First-principles data

## tetragonal Gd2AgZn in P4/mmm, no. 123, -2% equibiaxial strain in (001)
DFT (PBEsol) results
volume per atom: 22.4 A^3/atom

## rhombohedral GeBr3 in R-3, no. 148
rev-vdW-DF2 results
volume per atom: 34.7 A^3/atom

## rhombohedral In2Ni3As in R-3m, no. 166
PET-OMat-S (machine-learned potential) results
enthalpy of formation: -0.11 eV atom⁻¹

## L12 PtNi3 in Pm-3m, no. 221, +2.4% [110]/[001] shear strain
WC results
DOS near E_F (about ±0.2 eV): 1.657 states/eV per atom
mean carrier speed at the Fermi energy: 2.490 10⁵ m/s
spin polarization near E_F: -59.61 %
maximum local spin moment: 0.669 Bohr magnetons
elastic strain energy: 2.977 meV/atom
shear stress τ: 3.353 GPa

## tetragonal germanium diselenide (GeSe2) in I-42d, no. 122, -1.5% equibiaxial strain in (110)
HISS results
calculated E_g: 2.97 eV
experiment: unstrained GeSe2 (amorphous): optical gap 2.2 eV (optical absorption)

## CsPo in F-43m
DFT (r2SCAN) results
enthalpy of formation: -0.23 eV atom⁻¹

## MgSc2TiO in P4/mmm
DFT (LDA) results
calculated E_g: 0.00 eV

## orthorhombic selenium dioxide (SeO2) in P212121, no. 19, +3.6% [100]/[001] shear strain
MGGAC results
electron effective mass m*: 1.34 m_e

## rhombohedral Al6C3N2 in R-3m, no. 166
hybrid DFT (HSE06) results
calculated smallest valence-to-conduction band gap at the same k-point: 1.250 eV

## Ag3In4 in R-3m
DFT (PBEsol) results
density: 8.855 g cm⁻³
mean nearest-neighbor separation: 2.871 Å
unit-cell edge length a: 3.247 Å
c lattice constant: 48.24 Å
average In-site bond length (12 nearest neighbors): 3.145 Å

## HfS2Br2 in C2/m
HSE06+D3 results
calculated E_g: 2.61 eV

## orthorhombic antimony selenide
mBEEF results
50th-percentile optical transition energy: 2.873 eV

## tetragonal carbon dioxide (CO2) in P42/mnm, no. 136
PBEsol+D3(BJ) results
minimum optical phonon frequency ω_min at the Γ point (imaginary modes negative): 93.23 cm-1

## rhombohedral CdMoF6 in R-3, no. 148
CHGNet 0.3.0 (machine-learned potential) results
volume per atom: 16.6 A^3/atom

## orthorhombic Ni2Co5Cu in Cmmm, no. 65
DFT (PBEsol) results
enthalpy of formation: 0.06 eV atom⁻¹

## rhombohedral Cd7ZnSeTe7 in R3m, no. 160
SevenNet-0 (machine-learned potential) results
enthalpy of formation: -0.49 eV atom⁻¹

## NbCrMo2C2N2 in P-3m1, +1.5% uniaxial strain along [11-20]
DFT (PBEsol) results
DOS near E_F (about ±0.4 eV): 0.410 states/eV per atom
elastic strain energy: 3.241 meV/atom
tension-positive uniaxial stress: 7.135 GPa

## Ta2B in I4/mcm, +4.5% biaxial strain in the (001) plane
PET-OMAD-S (machine-learned potential) results
elastic strain energy: 68.95 meV/atom
average in-plane stress (tensile positive): 17.89 GPa

## rhombohedral ZnIrF6 in R-3, no. 148
SevenNet-l3i5 (machine-learned potential) results
volume per atom: 13.9 A^3/atom

## trigonal Zr3S2Se2Te2 in P3m1, no. 156, 17% unlike-species pairs, P3m1 ordering
r2SCAN+D3(BJ) results
enthalpy of formation: -1.49 eV atom⁻¹

## tetragonal RbKLu2P2O in I4mm, no. 107
hybrid DFT (HSE06) results
calculated E_g: 0.92 eV

## tetragonal ScNbMnFe in P42/mmc, no. 131, +1.5% equibiaxial strain in (001)
DFT (PBEsol) results
volume per atom: 14.4 A^3/atom

## monoclinic MnTiVO4 in Cm, no. 8
hybrid DFT (HSE06) results
maximum local spin moment: 4.491 Bohr magnetons

## monoclinic Na2YLaO4 in P2/m, no. 10
DFT (PBEsol) results
density: 4.744 g cm⁻³
mean nearest-neighbor separation: 2.372 Å
unit-cell edge length a: 5.890 Å
unit-cell parameter b: 3.507 Å
c lattice constant: 6.106 Å
angle between the a and c axes of the conventional cell: 110.4 °